melt-quenched amorphous SiC:H (31 at.% Si, 38 at.% C and 31 at.% H, 2.325 g/cm3) was studied in r2SCAN+rVV10 (remark: a learned potential made the glass; this method failed its lab check; its conductivities tend to be low), where its Allen–Feldman thermal conductivity κ$_{AF}$ at T = 100 K equals 0.397 W m⁻¹ K⁻¹, its Allen–Feldman thermal conductivity κ$_{AF}$ at T = 150 K equals 0.622 W m⁻¹ K⁻¹, its Allen–Feldman thermal conductivity κ$_{AF}$ at T = 200 K equals 0.786 W m⁻¹ K⁻¹, its Allen–Feldman thermal conductivity κ$_{AF}$ at T = 250 K equals 0.905 W m⁻¹ K⁻¹, its Allen–Feldman thermal conductivity κ$_{AF}$ at T = 400 K equals 1.11 W m⁻¹ K⁻¹ and its Allen–Feldman thermal conductivity κ$_{AF}$ at T = 500 K equals 1.17 W m⁻¹ K⁻¹.
melt-quenched amorphous In–Sn–Zr–O (17 at.% In, 10.8 at.% Sn, 8.3 at.% Zr and 63.8 at.% O) was studied in r2SCAN+rVV10 (remark: a learned potential made the glass; this method failed its lab check; its conductivities tend to be low), where its Allen–Feldman thermal conductivity κ$_{AF}$ at T = 100 K equals 0.457 W m⁻¹ K⁻¹, its Allen–Feldman thermal conductivity κ$_{AF}$ at T = 150 K equals 0.621 W m⁻¹ K⁻¹, its Allen–Feldman thermal conductivity κ$_{AF}$ at T = 200 K equals 0.737 W m⁻¹ K⁻¹, its Allen–Feldman thermal conductivity κ$_{AF}$ at T = 250 K equals 0.818 W m⁻¹ K⁻¹, its Allen–Feldman thermal conductivity κ$_{AF}$ at T = 400 K equals 0.943 W m⁻¹ K⁻¹ and its Allen–Feldman thermal conductivity κ$_{AF}$ at T = 500 K equals 0.980 W m⁻¹ K⁻¹.
Within r2SCAN+rVV10, melt-quenched amorphous Hf–Mg–Zr–O (18.4 at.% Hf, 10.3 at.% Mg, 8.1 at.% Zr and 63.2 at.% O) (remark: a learned potential made the glass; this method failed its lab check; its conductivities tend to be low) is found to have an Allen–Feldman thermal conductivity κ$_{AF}$ at T = 100 K of 0.411 W m⁻¹ K⁻¹, an Allen–Feldman thermal conductivity κ$_{AF}$ at T = 150 K of 0.588 W m⁻¹ K⁻¹, an Allen–Feldman thermal conductivity κ$_{AF}$ at T = 200 K of 0.721 W m⁻¹ K⁻¹, an Allen–Feldman thermal conductivity κ$_{AF}$ at T = 250 K of 0.816 W m⁻¹ K⁻¹, an Allen–Feldman thermal conductivity κ$_{AF}$ at T = 400 K of 0.966 W m⁻¹ K⁻¹ and an Allen–Feldman thermal conductivity κ$_{AF}$ at T = 500 K of 1.01 W m⁻¹ K⁻¹.
Within r2SCAN+rVV10, melt-quenched amorphous Hf–Al–Si–O (18.3 at.% Hf, 10.9 at.% Al, 6 at.% Si and 64.9 at.% O) (remark: a learned potential made the glass; this method failed its lab check; its conductivities tend to be low) is found to have an Allen–Feldman thermal conductivity κ$_{AF}$ at T = 600 K of 0.960 W m⁻¹ K⁻¹.
amorphous Zr51Pb49 oxide was studied in r2SCAN+rVV10 (remark: a learned potential made the glass; this method failed its lab check; its conductivities tend to be low), where its Allen–Feldman thermal conductivity κ$_{AF}$ at T = 600 K equals 0.600 W m⁻¹ K⁻¹.
melt-quenched amorphous Ti–Ta–Nb–O (19.1 at.% Ti, 10.3 at.% Ta, 1.9 at.% Nb and 68.7 at.% O) was studied in r2SCAN+rVV10 (remark: a learned potential made the glass; this method failed its lab check; its conductivities tend to be low), where its Allen–Feldman thermal conductivity κ$_{AF}$ at T = 100 K equals 0.424 W m⁻¹ K⁻¹, its Allen–Feldman thermal conductivity κ$_{AF}$ at T = 150 K equals 0.608 W m⁻¹ K⁻¹, its Allen–Feldman thermal conductivity κ$_{AF}$ at T = 200 K equals 0.745 W m⁻¹ K⁻¹, its Allen–Feldman thermal conductivity κ$_{AF}$ at T = 250 K equals 0.845 W m⁻¹ K⁻¹, its Allen–Feldman thermal conductivity κ$_{AF}$ at T = 400 K equals 1.01 W m⁻¹ K⁻¹ and its Allen–Feldman thermal conductivity κ$_{AF}$ at T = 500 K equals 1.07 W m⁻¹ K⁻¹.
amorphous Si60Al40 oxide was studied in r2SCAN+rVV10 (remark: a learned potential made the glass; this method failed its lab check; its conductivities tend to be low), where its Allen–Feldman thermal conductivity κ$_{AF}$ at T = 600 K equals 1.14 W m⁻¹ K⁻¹.
melt-quenched amorphous GeTeSe (atomic ratio Ge:Te:Se = 49:28:23) was studied in r2SCAN+rVV10 (remark: a learned potential made the glass; this method failed its lab check; its conductivities tend to be low), where its Allen–Feldman thermal conductivity κ$_{AF}$ at T = 600 K equals 0.185 W m⁻¹ K⁻¹.
melt-quenched amorphous SnGeSbSe (atomic ratio Sn:Ge:Sb:Se = 5:22:14:59) was studied in r2SCAN+rVV10 (remark: a learned potential made the glass; this method failed its lab check; its conductivities tend to be low), where its Allen–Feldman thermal conductivity κ$_{AF}$ at T = 100 K equals 0.142 W m⁻¹ K⁻¹, its Allen–Feldman thermal conductivity κ$_{AF}$ at T = 150 K equals 0.151 W m⁻¹ K⁻¹, its Allen–Feldman thermal conductivity κ$_{AF}$ at T = 200 K equals 0.154 W m⁻¹ K⁻¹, its Allen–Feldman thermal conductivity κ$_{AF}$ at T = 250 K equals 0.156 W m⁻¹ K⁻¹, its Allen–Feldman thermal conductivity κ$_{AF}$ at T = 400 K equals 0.158 W m⁻¹ K⁻¹ and its Allen–Feldman thermal conductivity κ$_{AF}$ at T = 500 K equals 0.159 W m⁻¹ K⁻¹.
melt-quenched amorphous GeAsTeSe (atomic ratio Ge:As:Te:Se = 25:14:33:28) was studied in r2SCAN+rVV10 (remark: a learned potential made the glass; this method failed its lab check; its conductivities tend to be low), where its Allen–Feldman thermal conductivity κ$_{AF}$ at T = 600 K equals 0.133 W m⁻¹ K⁻¹.
Within r2SCAN+rVV10, amorphous Si87P13 oxide (remark: a learned potential made the glass; the cells have voids; this method failed its lab check; its conductivities tend to be low) is found to have an Allen–Feldman thermal conductivity κ$_{AF}$ at T = 100 K of 0.426 W m⁻¹ K⁻¹, an Allen–Feldman thermal conductivity κ$_{AF}$ at T = 150 K of 0.592 W m⁻¹ K⁻¹, an Allen–Feldman thermal conductivity κ$_{AF}$ at T = 200 K of 0.708 W m⁻¹ K⁻¹, an Allen–Feldman thermal conductivity κ$_{AF}$ at T = 250 K of 0.794 W m⁻¹ K⁻¹, an Allen–Feldman thermal conductivity κ$_{AF}$ at T = 400 K of 0.948 W m⁻¹ K⁻¹ and an Allen–Feldman thermal conductivity κ$_{AF}$ at T = 500 K of 1.00 W m⁻¹ K⁻¹.
Within r2SCAN+rVV10, melt-quenched amorphous La–Ta–Zr–O (29.1 at.% La, 5.2 at.% Ta, 3 at.% Zr and 62.7 at.% O) (remark: a learned potential made the glass; this method failed its lab check; its conductivities tend to be low) is found to have an Allen–Feldman thermal conductivity κ$_{AF}$ at T = 600 K of 0.795 W m⁻¹ K⁻¹.